* AgHg<sub>2</sub>AlTe<sub>4</sub> (#121), gold incorporated on the mercury sublattice (Au<sub>Hg</sub>), 1 in every 8 substituted: sX-LDA (remark: doubtful) net spin moment of the cell 1 μB
* Cu<sub>2</sub>Al<sub>3</sub> (#164), rhodium incorporated on the copper sublattice (Rh<sub>Cu</sub>), 1 in every 18 substituted: AM05 density of states within about 0.4 eV of the Fermi level 0.251 states/eV per atom
* WTi<sub>3</sub>C<sub>4</sub>(1 0 0) slab (#139), 6.4 Å thick layer: HSE12s work function 3.72 eV
* Ga<sub>5</sub>Al<sub>3</sub>Se<sub>4</sub>S<sub>4</sub> (#156), neutral gallium antisite on the sulfur site (Ga<sub>S</sub>) (site 2 of 4), 48-atom supercell: HLE16 net spin moment of the cell 1.003 μB, largest spin moment on one atom 0.202 μB
* MgPbSnS<sub>3</sub>(11-20) slab (#156), 5.9 Å thick layer: DFT-PBEsol ionization potential 4.39 eV
* RbCuMnTeS (#20): hybrid DFT (HSE06) (remark: not the ground state) largest spin moment on one atom 4.429 μB, energy of mixing from RbCuMnTe2 and RbCuMnS2 in the I-4m2 structure 17.71 meV/atom
* Ru<sub>3</sub>PtGa<sub>4</sub>(10-10) slab (#166), 6.1 Å thick layer: GAM work function 4.39 eV
* KInTe<sub>2</sub> (#140): DFT (LDA) formation energy -0.70 eV/atom
* Cs<sub>2</sub>WClBr<sub>5</sub> (#107), potassium incorporated on the cesium sublattice (K<sub>Cs</sub>), 1 in every 8 substituted: DFT (r2SCAN) density of states within about 0.4 eV of the Fermi level 0.847 states/eV per atom
* TiSiO<sub>4</sub> (titanium orthosilicate) (#14), (0 0 1)-oriented surface, 9.5 Å thick layer: DFT (r2SCAN) electron affinity 4.23 eV
* Ba<sub>2</sub>Sn<sub>2</sub>Sb<sub>3</sub> (#2), neutral vacant antimony site (Va<sub>Sb</sub>) (site 2 of 3), 28-atom host supercell, chemical potentials taken from the elemental phases: DFT-PBEsol formation energy 0.54 eV
* Sr4Ca6PdIr3 (P1): DFT (r2SCAN) mean distance from Pd to its 9 nearest neighbours 3.245 Å
* TiWP2 (P-3m1), neutral Ti vacancy, 36-atom cell: AM05 density of states within about 0.4 eV of the Fermi level 0.479 states/eV per atom
* zinc-blende aluminum phosphide (#216): hybrid DFT (HSE06) longitudinal speed of sound in a polycrystal 8.245 km/s, transverse speed of sound in a polycrystal 4.680 km/s, elastic Debye temperature 566.3 K [experiment: Debye temperature = 687 K (300 K)]
* IrCoNi2Al4 (I4mm), (100) surface, 10.0 Å film: DFT (r2SCAN) work function 4.96 eV
* Ba<sub>3</sub>SrNb<sub>2</sub>O<sub>9</sub> (#164), chlorine incorporated on the oxygen sublattice (Cl<sub>O</sub>) (6-fold site), 1 in every 18 substituted: optB88-vdW theoretical widest gap near the Fermi level 2.747 eV, theoretical gap between filled and empty levels 0.000 eV
* CoNi<sub>4</sub> (#87): DFT-PBEsol elastic constant C13 186.1 GPa, elastic constant C33 326.5 GPa, elastic constant C44 161.9 GPa, largest spin moment on one atom 1.741 μB, Poisson's ratio (Hill average) 0.288, longitudinal speed of sound in a polycrystal 6.418 km/s
* Nb<sub>5</sub>Al<sub>3</sub> (#140): PET-OMAD-S (machine-learned potential) formation energy -0.23 eV/atom
* Zr<sub>4</sub>AuGaN<sub>2</sub>(11-20) slab (#187), 8.1 Å thick layer: DFT-PBEsol work function 3.21 eV
* TiCoAl(0 0 1) slab (#63), 10.0 Å thick layer: MS-PBEl work function 4.00 eV
* Pd<sub>2</sub>AuCu<sub>3</sub>(1 1 0) slab (#123), 4.3 Å thick layer: DFT (r2SCAN) density of states within about 0.2 eV of the Fermi level 0.375 states/eV per atom
* MgAl2S4 (I-42m): PET-OMat-S+D3(BJ) (machine-learned potential) shear modulus (Hill average) 15.18 GPa, Young's modulus (Hill average) 41.12 GPa, elastic constant C11 66.22 GPa, elastic constant C12 61.17 GPa, elastic constant C13 30.08 GPa, elastic constant C33 60.37 GPa
* La<sub>3</sub>In<sub>2</sub>Ge, (10-10) slab, ca. 9 Å thick, in the ordered crystal's own setting: DFT-PBEsol work function 3.13 eV
* Mg<sub>3</sub>CdZn<sub>2</sub>O<sub>6</sub> (#21), neutral interstitial magnesium (Mg<sub>i</sub>), 24-atom host supercell, chemical potentials taken from the elemental phases: DFT-PBEsol formation energy 2.10 eV